Calculated properties

| Compound | Symmetry | Case | observed | Functional | Remark | Result |
|---|---|---|---|---|---|---|
| Cl1 H2 Li1 O1 | Cmcm | - | - | DFT-r2SCAN | without LO-TO splitting | top zone-centre optical mode 3521 cm^-1 |
| Ca2 Cl1 N1 | R$\bar{3}$m | uniaxial strain ε = -2% along [0001] | unstrained Ca2 Cl1 N1 (R-3m): a = 3.666, c = 19.711 Å | DFT-PBEsol | - | a-axis lattice constant 3.627 Å; cell length c 19.19 Å; ρ$_{calc}$ 2.953 g/cm3; average nearest-neighbor distance ⟨d$_{NN}$⟩ 2.535 Å; min. Cl–1NN distance 2.891 Å; longest Cl bond length in the first coordination shell 2.891 Å |
| Ca2 Ge1 O4 | Pbam | - | - | DFT-PBE | - | formation enthalpy -2.5 eV per atom |
| AgIn2Sn2 | I4mm | - | - | DFT-PBEsol | without LO-TO splitting | top zone-centre optical mode 112 cm^-1 |